Calculated properties

When tetrakis(dimethylamido)zirconium adsorbed on clean ruthenium (0001) surface (in-plane cell area 1.01 nm², pressure of the gas 10 Pa) is calculated with transition-state theory on optB88-vdW//r²SCAN+rVV10 (remark: not checked against measurements; crowded by its periodic images), the log10 of the equilibrium fractional coverage by the intact molecule, ignoring reactions (250 °C) is 0.0. We ran RPBE on Si-site S at the (110) twin boundary in NiSi (MnP structure type) (A = 0.68 nm² per solute) (remark: not checked against measurements) and found that its segregation energy from a substitutional site in bulk NiSi (negative if bound) (most stable site) is -0.25 eV. We ran ωB97X-D3(BJ) on gaseous Si(NH2)⁻ (triplet, anion of: amidosilicon) (remark: a ground state's spin is unsure; the ion is at best metastable) and found that its harmonic wavenumber (mode 1 of 6 in ascending order) is 467 cm-1, its harmonic wavenumber (mode 2 of 6 in ascending order) is 662 cm-1, its harmonic wavenumber (mode 3 of 6 in ascending order) is 748 cm-1, its harmonic wavenumber (mode 4 of 6 in ascending order) is 1563 cm-1, its harmonic wavenumber (mode 5 of 6 in ascending order) is 3525 cm-1 and its harmonic wavenumber (mode 6 of 6 in ascending order) is 3610 cm-1. We ran harmonic transition-state theory on RPBE//rev-vdW-DF2 on CH2CHCH2* dissociation to CH2CHCH* + H* on the IrAl(110) surface exposing both Al and Ir and found that its log10 of the forward rate constant in s⁻¹ (200 °C) is 4.6, its log10 of the forward rate constant in s⁻¹ (300 °C) is 6.1, its log10 of the forward rate constant in s⁻¹ (400 °C) is 7.2 and its log10 of the backward rate constant in s⁻¹ (300 °C, per site at unit coverages) is 6.9. We ran PBEsol ΔSCF on r²SCAN+rVV10 geometries on an N atom (in C2H6N; bonded to 2 C, and to Zn of the surface) of the adsorbed product of the step Hf(NMe2)4 → Hf(NMe2)3* + NMe2* on pristine (10-10)-oriented slab of wurtzite-phase ZnO (coverage = 0.75/nm2) (remark: not checked against measurements; the product may have lower forms) and found that its core-level N 1s binding-energy shift (relative to N bonded to 2 C and Hf in gaseous Hf(NMe2)4) is -0.61 eV. When gaseous BeMe (name: methylberyllium) is calculated with PBE0-D3(BJ)//ωB97X-D3(BJ) (remark: not checked against measurements), the vertical ionization energy is 7.95 eV, the adiabatic ionization energy is 7.93 eV, the vertical electron affinity is 0.45 eV, the adiabatic electron affinity is 0.49 eV and the anion vertical detachment energy is 0.48 eV. When the reaction Al(CH3CH(CH2)CH3)(dmap)* → Al(dmap)* + CH3CH(CH2)CH3* on Al/Ni-terminated NiAl(110) (dmap: 1-dimethylamino-2-propoxide) is calculated with r²SCAN+rVV10//rev-vdW-DF2 (remark: this method puts whole depositions too far uphill), the reaction energy (each species adsorbed separately) is 0.81 eV. We ran DFT (PBEsol) on a 2-atom Zn cluster on bare monoclinic HfO2(-111) (unreacted with the surface) (remark: the same calculation in r2SCAN+rVV10 missed its lab check) and found that its energy of the heaped or upright form less the flat-lying form is 0.23 eV. We ran PBEsol on HSE06 geometries on an Al atom occupying a Si lattice site neighboring a Ge atom occupying a Si lattice site in quartz (silicon dioxide) (P3_221, no. 154) (charge 0, spin 1/2, about C1 symmetry, nucleus: Ge with 4 O at 1.71 to 1.80 Å, part of the defect, 1.8 Å from the atom with the most spin) (remark: HSE06, which gave the structure, may spread the hole too far) and found that its quadrupole coupling eQVzz/h of ⁷³Ge is -19.7 MHz and its net spin on the atom (in its Voronoi cell) is -0.005 electrons. We ran r²SCAN with semicore states on a Ga atom (bonded to 5 O at 1.88 to 2.03 Å) in amorphous 1:4:1 indium-gallium-zinc oxide (no defects, quench #1) (remark: such values missed their lab check; a learned potential made the glass) and found that its quadrupole coupling C_Q of ⁷¹Ga is -14.5 MHz. We ran r²SCAN+rVV10//rev-vdW-DF2 on the acac-release step BH2OC(CH3)(CHC(CH3)(O))* ⟶ acac* + BH2* at the Cu(111) surface (acac: acetylacetonate) (remark: the same calculation in rev-vdW-DF2 missed its lab check) and found that its activation barrier from the adsorbed reactant is 0.91 eV and its energy of the transition state relative to the gas-phase reactant is 0.30 eV. We ran harmonic transition-state theory on RPBE//rev-vdW-DF2 on the SiCl(a) → Cl(a) + Si(a) dissociation step on the Mo(110) facet (remark: the saddle is mainly another motion than the bond's breaking) and found that its log10 of the forward rate constant in s⁻¹ (200 °C) is 6.8, its log10 of the forward rate constant in s⁻¹ (300 °C) is 7.7, its log10 of the forward rate constant in s⁻¹ (400 °C) is 8.4 and its log10 of the backward rate constant in s⁻¹ (300 °C, per site at unit coverages) is 4.1. When the electron-attachment-induced fragmentation of vapor-phase ReO2Cl2 into ReOCl2⁻ and neutral O is calculated with PBE0-D3(BJ)//ωB97X-D3(BJ) (remark: not checked against measurements), the thermochemical threshold energy at 0 K is 3.78 eV. We ran r2SCAN meta-GGA on an O atom (bonded to 1 Ga and 2 Zn; to 2 Ga and 2 Zn without the defect; 3.08 Å from the defect) at an O vacancy holding one H (charge -1; as H on metal; the missing O was bonded to 1 Ga and 3 Zn; nearest metals Zn at 1.8 Å, Zn at 1.9 Å, Zn at 2.0 Å, Ga at 3.0 Å and In at 3.3 Å) in amorphous InGaZnO4 (remark: such values missed their lab check; a learned potential made the glass; it may ionize in a larger cell; metals trap two of the electrons, and in HSE06 such forms are almost never as stable as charge +1) and found that its quadrupole coupling C_Q of ¹⁷O is 4.74 MHz and its field-gradient asymmetry η is 0.70. We ran r²SCAN+rVV10 on rutile TiO2 with 1 Ti replaced by Sr and 1 oxygen vacancy in a supercell of 16 formula units (stress-free Cm structure, most stable atomic arrangement found) (remark: not checked against measurements; the rutile cell is partly reconstructed; the rutile cell can't hold a distortion that may lower it) and found that its share of O in the valence band edge is 0.97, its share of Ti in the conduction band edge is 0.94 and its share of O in the conduction band edge is 0.06. We ran ωB97M-V/SMD//B3LYP-D4 on the fifth intermediate in the aqueous cleavage of the Si-N bond of Si(NHSiH3)F2-NHSiH3 (a cluster model of silicon nitride) by water (helped by H3PO4) (3 further explicit waters, etchant at 1 mol/L, associative path; at this point: adduct) and found that its Si-N Wiberg bond order (bond to the leaving group) is 0.45, its intrinsic atomic orbital charge on the central Si is 1.86 e and its intrinsic atomic orbital charge on the leaving N is -0.93 e.